DFT results

[HSE06] FeMn2LiO4 (space group Pmn21, no. 31): theoretical least direct gap = 2.66 eV, density = 4.05 g/cm³